Crystal  Space group  Case  Method  Result
La2Co2In2C  C2/m  -  r2SCAN  indium 5s occupation number per atom 1.2; In 5s-band center vs. E_F (occupied states) -5.57 eV; indium 5p occupation number per atom 2.2; In 5p-band center vs. E_F (occupied states) -2.02 eV; carbon 2p occupation number per atom 3.1; C 2p-band center vs. E_F (occupied states) -3.80 eV
SrV13O18  P1  -  HSE06  theoretical band gap 1.52 eV
InSbSe2  R-3m  -  r2SCAN+rVV10  modulus of rigidity (G) 24.8 GPa; E 62.7 GPa; Poisson ratio 0.27; mass per unit volume 6.15 g/cm3; hydrostatic bulk modulus 43.8 GPa; elastic anisotropy index Aᵁ 3.4
MnNi6Zn5  Cmmm  -  r2SCAN  manganese 3d occupation number per atom 5.7; Mn 3d-band center vs. E_F (occupied states) -2.89 eV; nickel 3d occupation number per atom 9.0; Ni 3d-band center vs. E_F (occupied states) -1.81 eV; zinc 3d occupation number per atom 10; Zn 3d-band center vs. E_F (occupied states) -7.39 eV
BiSc(BO3)2  R-3  -  r2SCAN shifted to the HSE06 gap + SOC  lowest photon energy with direct absorption coefficient α_dir ≥ 1 μm⁻¹ 4.50 eV; theoretical excess of the optical onset over the energy gap 0.16 eV; lowest photon energy with direct absorption coefficient α_dir ≥ 10 μm⁻¹ 4.53 eV; α at 589 nm (direct transitions only) 0.00 per μm; ideal PCE at 0.5 μm absorber thickness (direct transitions only) 0.0 %
Hg2USe2  C2/m  -  r2SCAN+rVV10  mercury 5d occupation number per atom 10; Hg 5d-band center vs. E_F (occupied states) -6.89 eV; uranium 6d occupation number per atom 2.2; uranium 5f occupation number per atom 3.0; U 5f-band center vs. E_F (occupied states) -0.73 eV; selenium 4p occupation number per atom 4.5
GaIrNiSc  I-4m2  -  r2SCAN  plasma frequency 4.98 eV; root-mean-square Fermi velocity 6.73 ×10⁵ m/s; resistivity–mean free path product (ρλ) 13.9 ×10⁻¹⁶ Ω m²; lowest plasma frequency ω_p 2.61 eV; plasma frequency along the direction where it is highest 7.79 eV; best-axis ρλ 5.87 ×10⁻¹⁶ Ω m²
CdNaP  Pnma  -  r2SCAN  modulus of rigidity (G) 26.8 GPa; E 68.4 GPa; Poisson ratio 0.27; mass per unit volume 4.41 g/cm3; hydrostatic bulk modulus 49.8 GPa; elastic anisotropy index Aᵁ 0.34
barium manganese fluoride  Cmc21  -  r2SCAN+U shifted to the HSE06 gap  lowest photon energy with direct absorption coefficient α_dir ≥ 1 μm⁻¹ 6.43 eV; theoretical excess of the optical onset over the energy gap 1.17 eV; lowest photon energy with direct absorption coefficient α_dir ≥ 10 μm⁻¹ 7.35 eV; α at 589 nm (direct transitions only) 0.00 per μm; ideal PCE at 0.5 μm absorber thickness (direct transitions only) 0.0 %
C26H22N2O10S2  P-1  -  r2SCAN+rVV10  elastic constant C11 18.4 GPa; elastic constant C12 11.2 GPa; elastic constant C13 16.6 GPa; elastic constant C22 42.8 GPa; elastic constant C23 18.0 GPa; elastic constant C33 37.7 GPa
C13H11ClN2O2  P-1  -  HSE06  theoretical E_g (direct) 2.53 eV; theoretical band gap with SOC 2.50 eV
InPt5Si  P4/mmm  -  r2SCAN  imaginary part of the dielectric constant due to interband transitions at 3 eV 14; imaginary part of the dielectric constant due to interband transitions at 5 eV 6.7
antiperovskite Ca3NSn  -  119Sn Mössbauer parameters  r2SCAN  Sn IS vs. CaSnO3 or SnO2 1.92 mm/s; tin quadrupole splitting Δ 0.00 mm/s
GaIn3Sr2  Cm  -  r2SCAN  elastic constant C46 1.6 GPa
strontium metavanadate  C2/m  -  r2SCAN + SOC  spin-orbit-induced spin splitting in the valence band 0.00 meV; coefficient α of the SOC-induced valence-band spin splitting 0.00 eV Å; CB spin splitting 0.00 meV; conduction-band spin-splitting coefficient α 0.00 eV Å
Ag2F6Zn  P21/c  -  r2SCAN  ΔE to next VB (same spin) 0.00 eV
Rb2LiYbF6  Fm-3m  -  r2SCAN  ΔE to next VB (same spin) 0.00 eV; ΔE to VB top of opposite spin 0.93 eV
Ba2BiLuO6  Fm-3m  -  r2SCAN  shortest Bi–O bond length 2.09 Å; shortest Lu–O bond length 2.17 Å; shortest Ba–O bond length 3.02 Å
Mo3Sc4  Cmme  -  r2SCAN  scandium 3d occupation number per atom 1.8; Sc 3d-band center vs. E_F (occupied states) -1.30 eV; molybdenum 4d occupation number per atom 5.4; Mo 4d-band center vs. E_F (occupied states) -1.85 eV
Al3H12LiRb2  R-3m  -  r2SCAN  V/N 11.5 A^3/atom
Pt9SnSb2  P2/m  -  r2SCAN  antimony 5s occupation number per atom 1.7; Sb 5s-band center vs. E_F (occupied states) -10.40 eV; antimony 5p occupation number per atom 3.0; Sb 5p-band center vs. E_F (occupied states) -5.78 eV
AcBaLiO3  Cmcm  -  r2SCAN  effective mass of holes in the a direction 1.6 m₀; effective mass of holes in the c direction 2.8 m₀; effective mass of holes in the b direction 8.7 m₀
As4Ni4Ta5  I4/m  -  r2SCAN  B_0 212 GPa
CHfRu  P-62m  -  r2SCAN  spectral position of the reflectivity minimum 700 nm; dip reflectance 45 %
CuRhY  Cmcm  -  r2SCAN  modulus of rigidity (G) 39.3 GPa; E 106 GPa; Poisson ratio 0.35; mass per unit volume 7.94 g/cm3; hydrostatic bulk modulus 119 GPa; elastic anisotropy index Aᵁ 0.54
Ga3RhSc8  P63mc  -  r2SCAN  magnetic moment per atom 0.00 μB per atom
Rb3KNa2Bi2  P3m1  -  r2SCAN+rVV10  splitting of the top two valence bands 0.00 eV
Hf3NiIr2ZnGa2  Amm2  -  r2SCAN  plasma frequency 2.70 eV; root-mean-square Fermi velocity 2.60 ×10⁵ m/s; resistivity–mean free path product (ρλ) 19.8 ×10⁻¹⁶ Ω m²; lowest plasma frequency ω_p 1.93 eV; plasma frequency along the direction where it is highest 3.59 eV; best-axis ρλ 11.5 ×10⁻¹⁶ Ω m²
La2NiScSe5  Cmc21  -  r2SCAN  selenium 4p occupation number per atom 4.6; Se 4p-band center vs. E_F (occupied states) -3.40 eV
Co15Ga2Nd2  R-3m  -  r2SCAN  mean Bader effective charge Q_B of Nd 1.48 e; mean Bader effective charge Q_B of Co -0.22 e; mean Bader effective charge Q_B of Ga 0.14 e
Ag6Ba8Rh  R-3  -  r2SCAN  average Bader volume of Ba 35.0 Å3; average Bader volume of Rh 37.5 Å3; average Bader volume of Ag 45.6 Å3
Sc2Te3  Fddd  -  r2SCAN+rVV10 shifted to the HSE06 gap  theoretical excess of the optical onset over the energy gap 0.90 eV; lowest photon energy with direct absorption coefficient α_dir ≥ 10 μm⁻¹ 1.86 eV; α at 589 nm (direct transitions only) 24 per μm; ideal PCE at 0.5 μm absorber thickness (direct transitions only) 8.5 %